compound	system	functional	remark	result
RuH(PF<sub>2</sub>)(PF<sub>3</sub>) on Ru(0001)	-	rev-vdW-DF2	this method missed its lab check	formation energy w.r.t. Ru(s) + HF(g) + PH<sub>3</sub>(g) + H<sub>2</sub>(g) -5.05 eV
AlH(CH3) adsorbed on Al-terminated RuAl(100)	-	rev-vdW-DF2	this method missed its lab check	E<sub>f</sub> relative to Al(s) and CH<sub>4</sub>(g) 0.20 eV
CCHCH(O)CHC on Ir(111)	-	RPBE//rev-vdW-DF2	the same calculation in rev-vdW-DF2 missed its lab check	formation energy referenced to gas-phase CH<sub>4</sub>, H<sub>2</sub>O and H<sub>2</sub> 7.65 eV
CH3CH2C(C)(O)CHCHC* on Rh(211)	-	RPBE//rev-vdW-DF2	the same calculation in rev-vdW-DF2 missed its lab check	formation energy referenced to gas-phase CH<sub>4</sub>, H<sub>2</sub>O and H<sub>2</sub> 9.07 eV
cyclo[CCHCHCHCHCH]* on Si-terminated Mo<sub>3</sub>Si(110)	-	optB88-vdW//rev-vdW-DF2	the same calculation in rev-vdW-DF2 missed its lab check	energy of formation from CH<sub>4</sub>(g) and H<sub>2</sub>(g) 6.07 eV
N_O in amorphous In-Ga-Zn-O (In:Ga:Zn = 1:2:1)	O site with initial bond lengths O–Ga 1.95 and 1.98 Å, O–Zn 2.03 Å, O–In 2.16 Å, Fermi level at the CBM, chemical potentials from ½N<sub>2</sub> and ½O<sub>2</sub>	HSE06	a learned potential made the glass; not checked against measurements, and a related check on crystals missed; one site in one model	formation energy of the defect in the +1 charge state 5.30 eV; formation energy of the defect in the -1 charge state 3.34 eV
defect of charge +2 consisting of holes self-trapped as a peroxide in an amorphous oxide of indium, gallium and zinc in the atomic ratio 2:1:3	on atoms within a few Å of an O site at the top of the valence band, originally bonded to Zn at 1.93 Å, Zn at 1.95 Å, Zn at 2.00 Å, In at 2.52 Å, Fermi level at the conduction band minimum, against the perfect film	HSE06	a learned potential made the glass; not checked against measurements, and a related check on crystals missed; one site in one model	formation energy of the defect in the +2 charge state 2.73 eV
CH<sub>3</sub>C(O)CC(CH<sub>3</sub>)O on Mo(110)	-	RPBE//rev-vdW-DF2	the same calculation in rev-vdW-DF2 missed its lab check	formation energy referenced to gas-phase CH<sub>4</sub>, H<sub>2</sub>O and H<sub>2</sub> 4.81 eV